Calculated properties

HfNi<sub>3</sub> (Pm-3m, No. 221) by LDA -> average electron speed at the Fermi level 1.307 10⁵ m/s
FePdPt2 (P4/mmm), +0.75% uniaxial strain along [110] by N12 (remark: doubtful) -> average electron speed at the Fermi level 2.672 10⁵ m/s, electron spin polarization in an energy window around E<sub>F</sub> -50.49 %
ordered BaGa<sub>0.5</sub>Al<sub>0.5</sub> (R3m, No. 160), +3% (0001) biaxial strain by LDA (remark: doubtful) -> average electron speed at the Fermi level 2.313 10⁵ m/s
AuAs (P-3m1, No. 164) by rev-vdW-DF2 (remark: doubtful) -> average electron speed at the Fermi level 7.908 10⁵ m/s